## C25H30Ag2B2F8N10O2 (space group P1, No. 1)
r2SCAN+rVV10 results
4d-projected electron count per Ag site in the occupied bands: 9.8
centroid of the occupied Ag 4d PDOS (E_VBM = 0): -1.93 eV
2p-projected electron count per B site in the occupied bands: 0.8
centroid of the occupied B 2p PDOS (E_VBM = 0): -7.26 eV
2p-projected electron count per C site in the occupied bands: 2.7
centroid of the occupied C 2p PDOS (E_VBM = 0): -5.74 eV

## C20H32Cl2CuN4O12 (space group P-1, No. 2)
r2SCAN+rVV10 results
E_hull: 261 meV/atom
cohesive energy per atom: 4.48 eV per atom
density ρ: 1.69 g/cm^3

## MnAgTl2Br5 (space group Cmc21, No. 36)
r2SCAN+U+rVV10 results
maximum integrated spin magnetization within an atomic sphere: 4.58 μB
energy difference E_non-AM − E_AM between the most stable non-altermagnetic and altermagnetic orders: -0.3 meV per magnetic atom

## Al6Cu6Mg (space group Immm, No. 71)
r2SCAN meta-GGA results
density of states at the Fermi energy: 0.28 per eV per atom

## BaSr2LaRh (space group P4/mmm)
r2SCAN meta-GGA results
quadrupole asymmetry parameter for lanthanum: 0.00
absolute value of the nuclear quadrupole coupling constant of lanthanum: 20.0 MHz
highest NQR transition frequency for La: 4.29 MHz
electric field gradient V_zz at Rh: 12.7 ×10²¹ V/m²
quadrupole asymmetry parameter for rhodium: 0.00

## InZn3Pt4Sr2 (space group P-4m2, No. 115)
r2SCAN meta-GGA results
V/N: 20.2 Å3/atom

## La3Fe7Al2 (space group R-3m)
r2SCAN meta-GGA results
maximum ρλ over the transport axes: 33.3 ×10⁻¹⁶ Ω m²

## orthorhombic Mo3Al2O12
r2SCAN shifted to the HSE06 gap results
refractive index at 589 nm for light polarized along a: 1.92
n (E ∥ b, λ = 589 nm): 1.93
RI at 589 nm (along c): 1.93

## CsSb2Se4 (space group P-1, No. 2)
r2SCAN+rVV10 results
K_0: 22 GPa

## C16H16O2S (space group P-1, No. 2)
r2SCAN+rVV10 results
electric field gradient V_zz at S: -22.6 ×10²¹ V/m²
quadrupole asymmetry parameter for sulfur: 0.85
absolute value of the nuclear quadrupole coupling constant of sulfur: 37.9 MHz
highest NQR transition frequency for S: 21.1 MHz

## hexagonal TcOF4
r2SCAN+rVV10 results
maximum integrated spin magnetization within an atomic sphere: 0.43 μB

## Sn2La6CO (space group Fm-3m, No. 225)
r2SCAN meta-GGA results
La 5d partial density of states at the Fermi level per eV per La atom: 0.69
La 4f partial density of states at the Fermi level per eV per La atom: 0.11
Sn 5s partial density of states at the Fermi level per eV per Sn atom: 0.013
Sn 5p partial density of states at the Fermi level per eV per Sn atom: 0.24
C 2p partial density of states at the Fermi level per eV per C atom: 0.060
O 2p partial density of states at the Fermi level per eV per O atom: 0.036

## CuNiCaAs2 (space group I-4m2, No. 119)
r2SCAN meta-GGA results
real permittivity ε′ at 633 nm: -2.1
Im(ε) at 633 nm: 13

## U3O6S2 (space group Amm2, No. 38)
r2SCAN+U results
VB1–VB2 splitting in the spin channel of the VBM: 0.08 eV

## Ga3Co7 (space group C2/m, No. 12)
r2SCAN meta-GGA results
G-modulus: 88.9 GPa
E-modulus: 230 GPa
Poisson's ratio (μ): 0.29
density ρ: 8.93 g/cm^3
bulk modulus (K): 184 GPa
universal elastic anisotropy (A_U): 1.3

## Ir7La2 (space group R-3m, No. 166)
r2SCAN meta-GGA results
400–700 nm absorption cross section per volume of a sphere in water in the small-particle limit: 12 μm²/μm³
700–1350 nm absorption cross section per volume of a sphere in water in the small-particle limit: 3.4 μm²/μm³

## MoSb2O6 (space group P-1, No. 2)
r2SCAN meta-GGA results
hole effective mass at 11° from [11−1]: 0.69 mₑ
hole effective mass at 12° from [1−10]: 5.3 mₑ
hole effective mass at 10° from [011]: 7.3 mₑ

## BiYCa (space group I4/mmm, No. 139)
r2SCAN+rVV10 results
ε″ (interband, 0.5 eV): 7.5
ε″ (interband, 0.75 eV): 5.5
ε″ (interband, 1 eV): 6.9
ε″ (interband, 1.25 eV): 7.0
ε″ (interband, 1.5 eV): 6.0
ε″ (interband, 2 eV): 5.8

## Rh3Te8 (space group R-3, No. 148)
r2SCAN+rVV10 results
second-order elastic constant C15: 0.8 GPa

## WBaN3 (space group P1, No. 1)
r2SCAN meta-GGA results
formation enthalpy: -0.75 eV per atom

## AuCu4Pt3 (space group I4/mmm, No. 139)
r2SCAN meta-GGA results
V/N: 13.7 Å3/atom

## Cu2BaGe2O7 (space group Pnma, No. 62)
HSE06 hybrid DFT results
calculated energy gap: 4.11 eV

## AgPd2Ca5 (space group I4/mcm, No. 140)
r2SCAN meta-GGA results
formation enthalpy: -0.49 eV per atom

## K2Se5 (space group P212121, No. 19)
r2SCAN+rVV10 results
second-order elastic constant C11: 29.5 GPa
second-order elastic constant C12: 12.3 GPa
second-order elastic constant C13: 9.4 GPa
second-order elastic constant C22: 34.5 GPa
second-order elastic constant C23: 13.3 GPa
second-order elastic constant C33: 27.5 GPa

## Pt3RuLa2P4 (space group P-4m2, No. 115)
r2SCAN meta-GGA results
DOS at E_F with SOC: 0.32 per eV per atom
spin-orbit-corrected cohesive energy E_coh: 5.37 eV per atom

## CuRhNbTa (space group Pmmm, No. 47)
r2SCAN meta-GGA results
real permittivity ε′ at 633 nm: -16
Im(ε) at 633 nm: 26

## Al3Ga (space group Pmmm, No. 47)
r2SCAN meta-GGA results
second-order elastic constant C44: 27.9 GPa
second-order elastic constant C55: 19.5 GPa
second-order elastic constant C66: 30.9 GPa

## AlCo5 (space group Cmmm, No. 65)
r2SCAN meta-GGA results
second-order elastic constant C11: 262 GPa
second-order elastic constant C12: 151 GPa
second-order elastic constant C13: 149 GPa
second-order elastic constant C22: 359 GPa
second-order elastic constant C23: 54.4 GPa
second-order elastic constant C33: 361 GPa

## Zn8Pd2Ir (space group Immm, No. 71), 193Ir Mössbauer spectrum
r2SCAN meta-GGA results
δ(Ir) relative to metallic Ir: -0.57 mm/s

## Cr2AlS4 (space group Fd-3m, No. 227)
r2SCAN meta-GGA results
wavelength of the dip in reflectivity: 410 nm
reflectivity at the bottom of the spectral dip: 19 %

## RhNi2Hf3 (space group Cmmm, No. 65)
r2SCAN meta-GGA results
avg. Bader charge (Hf): 1.47 e
avg. Bader charge (Ni): -1.38 e
avg. Bader charge (Rh): -1.67 e

## Zn5Mo (space group Cmmm, No. 65)
r2SCAN meta-GGA results
maximum ρλ over the transport axes: 22.1 ×10⁻¹⁶ Ω m²